{"compound": "rock-salt AgCl", "space_group": "Fm-3m", "method": "DFT-PBE", "hole conductivity effective mass (directional harmonic mean) [m0]": 0.739}
{"compound": "WMoGe2Si2", "space_group": "Cm", "system": "-2% biaxial strain in the (010) plane", "method": "BLYP", "DOS within ~0.4 eV of E_F [states/eV per atom]": 0.185}